DFT results

Compound, Symmetry, System, Functional, Remark, Result, experimental value
orthorhombic ordered Hg₀.₇₅Zn₀.₂₅S₀.₅Se₀.₅, #35, "neutral Zn vacancy, 32-atom supercell", r2SCAN-L, -, theoretical widest gap near the Fermi level 0.280 eV; theoretical gap between filled and empty levels 0.000 eV, -
La2PAs, P4/mmm, "(110) surface, 6.0 Å film", DFT-PBEsol, -, density of states within about 0.2 eV of the Fermi level 0.072 states/eV per atom, -
orthorhombic ZrTi₂Ir, #40, -, PBEsol+DMFT, -, largest lasting moment of a d shell in the paramagnet 0.246 μB; largest instantaneous moment of a d shell 1.629 μB; mass enhancement of the quasiparticles 1.164, -
orthorhombic ordered In₀.₄Al₀.₆P₀.₆As₀.₄, #44, -, MACE-MPA-0 (machine-learned potential), without LO-TO splitting, highest zone-center phonon frequency 403 cm⁻¹, -
tetragonal Ag₂CuAlSe₄, #82, "Cu-site Mg, sublattice concentration 1/4", DFT-PBEsol, -, density of states within about 0.4 eV of the Fermi level 0.565 states/eV per atom, -
tetragonal TiNiCo₂Al₁₀, #139, -, hybrid DFT (HSE06), doubtful: it includes the strain energy of another functional's geometry, formation energy -0.31 eV per atom, -
monoclinic CsPdBr₃, #15, -, PET-OMAD-S (machine-learned potential), -, shear modulus (Hill average) 4.77 GPa; Young's modulus (Hill average) 12.28 GPa; Poisson's ratio (Hill average) 0.288; longitudinal speed of sound in a polycrystal 1.846 km/s; transverse speed of sound in a polycrystal 1.006 km/s; elastic Debye temperature 103.4 K, -
hexagonal HfMn₂, #194, -, DFT-PBEsol, -, density of states within about 0.4 eV of the Fermi level 1.270 states/eV per atom; spin polarisation near the Fermi level 10.03 %; largest spin moment on one atom 0.649 μB, -
triclinic Ga₇HgP₄As₄, #1, dopants close together, r2SCAN+SOC, doubtful: it includes the strain energy of another functional's geometry, interaction energy of the pair (negative for attraction) -0.214 eV, -
tetragonal MnPdNiAu, #119, -, DFT (r2SCAN), doubtful, lattice constant a 3.916 Å; lattice constant c 7.496 Å, -
CaRhSb2, P4/nmm, -, DFT-PBEsol, doubtful, density of states within about 0.2 eV of the Fermi level 0.671 states/eV per atom, -
Ta3MoS6Se2, Imm2, "neutral Se interstitial, 24-atom cell, from the pure elements", PET-OMat-S (machine-learned potential), doubtful: it includes the strain energy of another functional's geometry, formation energy 2.54 eV, -
triclinic Sr₂Ni₃Pd₃Sn, #1, -, DFT-PBEsol, -, longitudinal speed of sound in a polycrystal 4.157 km/s; transverse speed of sound in a polycrystal 1.971 km/s; elastic Debye temperature 251.9 K, -
tetragonal MnRhPt₆, #139, "neutral Rh-on-Pt antisite (site 2 of 2), supercell size: 32 atoms, reference: pure elements", PET-OMat-S (machine-learned potential), -, formation energy 0.11 eV, -
tetragonal TaB₂, #141, "(100) slab, slab thickness = 7.9 Å", HISS, -, density of states within about 0.2 eV of the Fermi level 0.192 states/eV per atom, -
tetragonal MoRu₃Al₂, #123, "Al-site Ni, sublattice concentration 1/8", AM05, -, density of states within about 0.4 eV of the Fermi level 0.748 states/eV per atom, -
L12 TiIr₃, -, "Ti-site Cr, sublattice concentration 1/8", DFT (r2SCAN), -, density of states within about 0.4 eV of the Fermi level 0.644 states/eV per atom, -
orthorhombic Au₄Li₂Pd, #71, -, DFT (r2SCAN), -, mean distance from Pd to its 12 nearest neighbours 2.825 Å, -
tetragonal RhBi₄, #125, "(110) slab, slab thickness = 19.9 Å", hybrid DFT (HSE06), -, work function 3.98 eV, -
hexagonal Fe₂Si, #189, "Fe-site Cu (13-fold site), sublattice concentration 1/18", DFT-PBEsol, -, substitution energy 0.58 eV, -
tetragonal Co₂NiAg, #123, "Ni-site Zn, sublattice concentration 1/8", DFT-PBEsol, -, density of states within about 0.4 eV of the Fermi level 1.295 states/eV per atom; spin polarisation near the Fermi level -74.94 %; largest spin moment on one atom 1.755 μB, -
tetragonal HoNi₂B₂C, #139, "(100) slab, slab thickness = 5.2 Å", PBEsol+DMFT, -, largest lasting moment of a d shell in the paramagnet 0.050 μB; largest instantaneous moment of a d shell 1.042 μB; mass enhancement of the quasiparticles 1.147, -
Sn3GeSi6, Cm, -, evGW@r2SCAN, -, theoretical widest gap near the Fermi level 0.535 eV; theoretical gap between filled and empty levels 0.535 eV, -
ScTe₃, -, "neutral Te vacancy (6-fold site) in a sheet, 32-atom supercell", mBEEF, doubtful, work function 5.07 eV, -
zircon-type ScVO₄, -, "(110) slab, slab thickness = 9.6 Å", BLYP, doubtful: it includes the strain energy of another functional's geometry, surface energy 0.55 J/m², -
Zn2AlNO2, Cmc21, "(100) surface, 9.5 Å film", r2SCAN+D3(BJ)-ATM, -, ionization potential 5.78 eV, -
cubic KNaLiRhH₆, #216, -, DFT (LDA), -, formation energy -0.47 eV per atom, -
rhombohedral ordered KO₃I₀.₅Br₀.₅, #160, -, SCAN, doubtful: the cell and its end members may not have kept one structure, energy of mixing from KO3Br and KO3I in the R3m structure 12.55 meV/atom, -
tetragonal Sr₂PtNSb, #123, "neutral N vacancy, 30-atom supercell", DFT-PBEsol, -, density of states within about 0.4 eV of the Fermi level 0.404 states/eV per atom, -
orthorhombic Ba₅Sb₄, #64, "(001) slab, slab thickness = 4.5 Å", hybrid DFT (HSE06), -, theoretical smallest direct gap 1.156 eV, -
thortveitite-type In₂Ge₂O₇, #12, "O-site C (site 2 of 3), with 4.76% carbon", hybrid DFT (HSE06), -, theoretical widest gap near the Fermi level 1.536 eV; theoretical gap between filled and empty levels 1.536 eV, undoped In2Ge2O7 (C2/m): band gap 4.43 eV
MgVN2, R-3m, "(11-20) surface, 5.8 Å film", r2SCAN+SOC, -, theoretical band gap 0.00 eV, -